DFT results

reaction Ru(CH2CHCHCH2)(PhEt)* → Ru(CH2CHCHCH)(PhEt)* + H* on Ru(0001) precovered with 0.6 PhEt per nm², 1.59 nm² cell, PhEt: ethylbenzene | optB88-vdW//rev-vdW-DF2 (remark: the same calculation in rev-vdW-DF2 missed its lab check on clean surfaces' barriers; a bond is so stretched that an adsorbate may be little more than its pieces) | barrier height from the adsorbed reactant to the transition state: 0.39 eV